[HSE06] hexagonal La2O3, fluorine incorporated on the oxygen sublattice, charge-state-specific ground-state geometry (remark: not checked against measurements): V_rel (q = +1, EF = VBM) = 2.8 Å^3, relaxation volume (charge state +1, electron reservoir at the CBM) = 3.7 Å^3, slope of defect formation energy vs. (001) biaxial tensile strain, charge state +1, Fermi level at VBM = -33 meV/%, strain derivative of the defect formation energy under uniaxial tension along [100], charge state +1, Fermi level at the VBM = -6 meV/%